First-principles data

CsRbCd$_{8}$P$_{4}$Bi$_{2}$ (C2/m) by optPBE-vdW (remark: doubtful: it includes the strain energy of another functional's geometry) -> energy of mixing from RbCd4P2Bi and CsCd4P2Bi in the R-3m structure 1.889 meV/atom